Simulation summary

ScVPd14 (P4/mmm), neutral Pd vacancy (site 3 of 5), 32-atom cell, from the pure elements by r2SCAN => E_form 1.62 eV
Fe3Co4Pt (I4/mmm), neutral iron on the platinum site, 32-atom supercell by r2SCAN => electronic density of states near the Fermi level (within about 0.4 eV) 0.503 states/eV per atom, spin polarisation in the vicinity of the Fermi level -49.70 %, total magnetic moment per cell 68.27 μ_B, maximum local spin moment 3.152 μ_B
ZrS2, Se substituting for S in a sheet, 5.56% Se by HSE06 => E_vac − E_CBM 5.04 eV
PtNi3Si2 (P4mm), neutral nickel vacancy defect (13-fold site), 24-atom supercell by HSE06 => electronic density of states near the Fermi level (within about 0.4 eV) 0.190 states/eV per atom
MoP2 (Cmc21), rhodium replacing molybdenum, sublattice concentration 1/12 by r2SCAN+SOC (remark: doubtful: the average over energy may be far from the value at the Fermi level itself, and can even change the other way) => electronic density of states near the Fermi level (within about 0.4 eV) 0.179 states/eV per atom
NiCu3 (I4/mmm) by MEAM (force field) => average volume per atom 11.6 Å³ per atom
ordered In0.125Ga0.375Al0.5N (P3m1), zinc replacing aluminum (site 4 of 4), sublattice concentration 1/12 by r2SCAN => cell length a 3.186 Å, lattice constant c 20.88 Å, ⟨d⟩ from the doped site to its 4 NNs 2.024 Å, atomic volume change ΔΩ/Ω0 0.633 %
K3InF4 (R3m) by PET-MAD-S 1.6+D3(BJ) (machine-learned potential) => average volume per atom 19.3 Å³ per atom
Ta3Mo3Si8 (Amm2) by r2SCAN => average volume per atom 14.4 Å³ per atom
Ac2SeTeH2 (P-3m1) by PET-OMat-S+D3(BJ) (machine-learned potential) => average volume per atom 22.1 Å³ per atom
InAl2NAs2, (11-20) film, about 8 Å thick (on the ordered crystal's own axes), with Sb for the outermost As by r2SCAN => E_vac − E_CBM 4.09 eV
CoCu3 (P-6m2) by PBEsol => incompressibility 180 GPa
(0001)-oriented TiIr3 surface (P63/mmc), 8.8 Å slab by HSE06 => calculated electronic band gap 0.00 eV
MgGa5 (C2/m), (110) surface, 7.3 Å film by HSE06 => electronic density of states near the Fermi level (within about 0.2 eV) 0.230 states/eV per atom
Ni5Al2Ge (C2/m), silicon replacing aluminum, sublattice concentration 1/8 by HLE17 (remark: doubtful: the average over energy may be far from the value at the Fermi level itself, and can even change the other way) => electronic density of states near the Fermi level (within about 0.4 eV) 0.487 states/eV per atom
ScAgZn2 (Fm-3m), lutetium replacing scandium, sublattice concentration 1/8 by r2SCAN => energy of substitution 0.15 eV